{"compound": "amorphous Si3N4 with 4.3 NH2 and 4.3 NH per nm²", "system": "MoCl5 adsorbed on a full inhibitor layer of pinacolborane (bound by HBpin + H* → BC6H12O2* + H2; 1.7 per nm²), 1.16 nm² cell", "method": "HSE06-D3(BJ)//r²SCAN+rVV10", "remark": "not checked against measurements; its electronic state is in doubt; one patch of a glass that a learned potential made; the slab has a lower form", "E_ads of the molecule (negative = bound) [eV]": -0.78}
{"compound": "polar Pca2₁ ZrO2 containing Ba on 3.12% of cation sites together with compensating O-site vacancies on 1.56% of O sites", "system": "ε = -3% (biaxial), (001) film, Zr31BaO63 SQS supercell, uniform P reversal, spacer and polar layers trading places", "method": "LDA", "remark": "not checked against measurements", "barrier height for polarization switching [meV per formula unit]": 61.3, "energy difference between the reversed and initial states at fixed dopant positions [meV per formula unit]": 41.0, "spontaneous polarization Ps (half the switched charge along c) [μC/cm²]": 59.5}
{"compound": "LiRuSn4", "space_group": "I4/mcm", "system": "r2SCAN structure", "method": "LAK + Boltzmann transport with a constant mean free path", "remark": "not checked against measurements", "transverse ordinary magnetoresistance Δρ/ρ0 (three-axis mean, B × mean free path = 100 T·nm) [%]": 2.4, "transverse ordinary magnetoresistance Δρ/ρ0 (three-axis mean, B × mean free path = 1000 T·nm) [%]": 65, "longitudinal orbital magnetoresistance Δρ/ρ at Bℓ = 100 T nm, averaged over three axes [%]": 0.99, "longitudinal orbital magnetoresistance Δρ/ρ at Bℓ = 1000 T nm, averaged over three axes [%]": 21}
{"compound": "adsorbate-free Cu(111)", "system": "Si atom (in Br3Si; bonded to 3 Br, and to 3 Cu of the surface) of reacted SiBr4 (split into Br3Si (on Cu) and Br (on Cu)), surface coverage 1.14 nm⁻²", "method": "PBEsol ΔSCF on r²SCAN+rVV10 geometries", "remark": "not checked against measurements; other products may be lower", "EB(Si 2p3/2) + Φ(adsorbate-free surface) − EB(Si 2p3/2 of Si bonded to 4 Br in gas-phase SiBr4) [eV]": -3.23}
{"compound": "rhombohedral Sb2Te3", "space_group": "R-3m", "system": "Y_Sb defect, using elemental reference phases for the atomic chemical potentials", "method": "HSE06", "remark": "an unsure finite-size correction; a hybrid suits this metal reservoir poorly; not checked against measurements", "defect formation energy E^f for a mid-gap Fermi level [eV]": -3.73, "stable charge state q at midgap EF [e]": 0.00, "defect formation energy ΔHD,q (q = 0, EF = EV) [eV]": -3.73}
{"compound": "amorphous InGaZnO4", "system": "O atom (bonded to 1 In and 2 Ga; 2.56 Å from the defect) at interstitial H (charge +1; as a hydroxyl; nearest metals Ga at 2.4 Å, Ga at 2.6 Å, In at 2.7 Å, In at 2.8 Å and In at 2.8 Å)", "method": "HSE06 on r²SCAN geometries", "remark": "such values missed their lab check; a learned potential made the glass", "¹⁷O quadrupolar coupling constant C_Q [MHz]": 6.08}
{"compound": "NiSi grain boundary (MnP structure type, asymmetric, 111°, planes (1 0 1)/(-5 -3 1))", "method": "r²SCAN", "excess volume per unit interface area [Å]": 0.03, "nearest-neighbor Si-Si distance (shortest) [Å]": 2.34, "shortest Si-Ni contact [Å]": 2.17, "nearest-neighbor Ni-Ni distance (shortest) [Å]": 2.40}
{"compound": "the gas-phase dissociative ionization e⁻ + FeBr2(CO)2 → FeBr(CO)2 + Br⁺ + 2 e⁻", "method": "r²SCAN-D4//ωB97X-D3(BJ)", "remark": "not checked against measurements; a ground state's spin is unsure", "thermochemical threshold Eth(0 K) [eV]": 14.38}
{"compound": "gallium zinc oxide (amorphous, 2 Ga per 1 Zn)", "system": "O atom (bonded to 3 Ga; 3.27 Å from the defect) at interstitial H (charge +1; as a hydroxyl; nearest metals Ga at 2.4 Å, Ga at 2.5 Å, Zn at 2.8 Å, Zn at 2.9 Å and Zn at 3.3 Å)", "method": "HSE06 on r²SCAN geometries", "remark": "such values missed their lab check; a learned potential made the glass; includes a lasting rearrangement of the glass", "¹⁷O quadrupolar coupling constant C_Q [MHz]": 5.33}
{"compound": "amorphous In-Ga oxide (In:Ga = 1:1)", "system": "O atom (bonded to 1 In and 2 Ga; 2.72 Å from the defect) at interstitial H (charge +1; as a hydroxyl; nearest metals Ga at 2.4 Å, In at 2.7 Å, Ga at 3.0 Å, Ga at 3.0 Å and In at 3.1 Å)", "method": "r²SCAN", "remark": "not checked against measurements; a learned potential made the glass; without the cell's charged background, about 0.2 eV higher per unit of positive charge; with the core hole its sign may differ", "initial-state ΔBE(O 1s) vs. the O mean in the defect-free film [eV]": 0.70, "O 1s binding energy shift in the initial-state approximation, relative to the same atom without the defect [eV]": 0.25}
{"compound": "hydroxylated (0001) surface of hexagonal La2O3 with 10.0 OH groups per nm²", "system": "reaction O-H* + AlMe2(OiPr) → O-AlMe(OiPr)* + CH4 (first ligand exchange), slab model with a 1.20 nm² lateral cell", "method": "r²SCAN+rVV10", "remark": "not checked against measurements", "adsorption energy prior to reaction, negative for binding [eV]": -2.96, "reaction energy from separated reactants to separated products [eV]": -3.65, "energy of the separated products relative to the separated reactants, at the best site found [eV]": -3.84, "ΔE_rxn from the separated reactants to the adsorbed products, prior to desorption [eV]": -3.89, "desorption energy of the gas-phase product [eV]": 0.24}
{"compound": "monoclinic ZrO2", "space_group": "P2_1/c", "system": "nearest-neighbor Ge_Zr–F_i pair, charge-state-specific ground-state geometry", "method": "HSE06", "remark": "it may have changed its form; not checked against measurements", "strain-induced shift in formation energy for charge state q = -3 with EF at the valence band maximum, uniaxial stress along [100], ε = +1% [meV]": -155}
{"compound": "clean W(110) vs. a-Si3N4 bearing 4.3 NH2/nm² and 4.3 NH/nm²", "system": "initial uptake of (tert-butylimido)tris(dimethylamido)tantalum after the inhibitor (dimethylamino)trimethylsilane (100 Pa; a layer with a one-molecule gap in each cell wherever it stays), precursor supplied at 10 Pa", "method": "transition-state theory on optB88-vdW//r²SCAN+rVV10 (no better than guessing on published processes)", "remark": "r2SCAN+rVV10 missed its lab check on sticking probabilities; first steps on ideal surfaces, not a film's selectivity; one patch of a glass that a learned potential made; the limits are for a further step that takes 1 s or no time; the slab has a lower form; this approach missed its lab check on selectivity; uptake on W(110) is rough", "lower limit of the common logarithm of the W(110)-to-Si3N4 uptake-rate ratio at 150 °C": -1.4, "lower limit of the common logarithm of the W(110)-to-Si3N4 uptake-rate ratio at 250 °C": -4.7, "lower limit of the common logarithm of the W(110)-to-Si3N4 uptake-rate ratio at 350 °C": -6.4, "upper limit of log10 of the uptake rate on W(110) over that on Si3N4 at 150 °C": 0.0, "upper limit of log10 of the uptake rate on W(110) over that on Si3N4 at 250 °C": 0.8, "upper limit of log10 of the uptake rate on W(110) over that on Si3N4 at 350 °C": 1.3}
{"compound": "Si3N4 on the polar planes of Al0.25Ga0.75N", "system": "N atom (bonded to 1 H at 1.04 Å, 2 Si at 1.78 to 1.89 Å and 1 Ga at 2.19 Å; 3.2 Å from the defect's centre; 1.5 Å into the amorphous Si3N4 from the interface at the metal face (0001) of Al0.25Ga0.75N) at interstitial H (charge +1; 1.5 Å into the amorphous Si3N4 from the interface at the metal face (0001) of Al0.25Ga0.75N) in a stack", "method": "HSE06 ΔSCF", "remark": "atoms' shifts narrowly missed their lab check; one small model of the interface; includes this model's interface dipole", "N 1s CLS vs. the mean BE in the defect-free Al0.25Ga0.75N interior [eV]": 1.73}
{"compound": "CoCp(CO)2 adsorbed on amorphous Al2O3 with 7.2 OH per nm²", "system": "undissociated, 0.90 molecules/nm²", "method": "HSE06-D3//r²SCAN+rVV10", "remark": "not checked against measurements; one small patch, and a learned potential made the glass; the surface is metastable, as it has a lower form", "adsorption energy (negative if bound) [eV]": -0.91}
{"compound": "gaseous Zr(OiPr)4", "system": "name: tetraisopropoxozirconium", "method": "ωB97M-V//ωB97X-D3(BJ)", "remark": "not checked against measurements", "IE_v [eV]": 9.34, "adiabatic ionization energy (AIE) [eV]": 8.61}